According to a test of r2SCAN's magnetic order (no splitting calculated), Mn2ZrO6 (space group P4_2/mnm, #136) (remark: not an altermagnet) has a mean altermagnetic spin-splitting energy calculated with the HSE06 hybrid functional of 0.000 eV.

According to DFT-r2SCAN, Co2RhSi (space group R-3m, #166) has a mass density of 8.46 g/cm3, an E_hull (compound itself excluded from the hull) of 38 meV atom⁻¹, a cohesive energy per atom of 5.29 eV atom⁻¹ and a N(EF) of 0.63 per eV per atom.

According to DFT-r2SCAN, BaY2TiO6 (space group Pc, #7) has a volume per atom of 13.5 Å³/atom.

At the r2SCAN+U level, Co5AsO8 (space group C2/m, #12) shows a rigidity modulus of 66 GPa and a Young modulus of 175 GPa.

At the DFT-r2SCAN level, ScIn(BO3)2 (space group R-3, #148) shows a K0 of 175 GPa.

At the DFT-r2SCAN level, the defect pyrochlore sodium antimonate (111) surface (remark: may be polar) shows a surface energy per unit area of 1.76 J/m².

At the r2SCAN+rVV10 level, Y2Ti3Mo5O24 (space group P1, #1) shows a volume per atom of 13.0 Å³/atom.

At the DFT-PBEsol level, Co2Ti4N3 (space group P4/mmm, #123) shows a formation energy from the elements of -1.37 eV atom⁻¹.

According to HSE06+D3, GdIBr (space group R3m, #160) has a wavenumber of the strongest Raman band above 50 cm⁻¹ at the HSE06 level of 134 cm⁻¹, a dS/dΩ of the strongest Raman line with ω > 50 cm⁻¹ (HSE06) of 1613.7 10⁻⁹ per cm and steradian, a HSE06 Raman efficiency summed over all non-longitudinal modes above 50 cm⁻¹ of 2352.7 10⁻⁹ per cm and steradian, a fraction of the total integrated Raman intensity in the strongest peak (HSE06) of 69 % and a highest Γ-point phonon frequency without LO–TO splitting (HSE06) of 187 cm⁻¹.

At the DFT-r2SCAN level, CaGa2WTe6 (space group P-1, #2) shows a mass density of 5.68 g/cm3, an E_hull (compound itself excluded from the hull) of 61 meV atom⁻¹, a cohesive energy per atom of 3.50 eV atom⁻¹ and a N(EF) of 0.05 per eV per atom.

According to DFT-r2SCAN, Li4IrO4 (space group C2/m) has a total magnetic moment per atom of 0.00 μ_B/atom.

According to DFT-r2SCAN, strontium phosphide (space group Pnma, #62) (spin-restricted) has a formation energy from the elements of -1.27 eV atom⁻¹. Experiment gives Sr3P2 (phase not stated) a formation enthalpy of -152 kcal/mol (298 K).

At the r2SCAN0 level, Cs2LiCl3 (space group Pnma, #62) shows a formation energy from the elements of -2.23 eV atom⁻¹.

According to DFT-r2SCAN, AgAlTi2O6 (space group Pbam) has a formation energy from the elements of -2.77 eV atom⁻¹.

At the r2SCAN+rVV10 level, Zn3O2Se (space group P6_1, #169) shows a mass density of 5.84 g/cm3, an E_hull (compound itself excluded from the hull) of 117 meV atom⁻¹ and a cohesive energy per atom of 3.51 eV atom⁻¹.

According to DFT-r2SCAN, KMn2Cu2AsSe2 (space group P4mm, #99) has a largest atom-resolved magnetic moment of 3.93 Bohr magnetons, a volume magnetization μ0M of 0.00 T and a min(E_non-FM) − EFM of -406 meV per magnetic atom.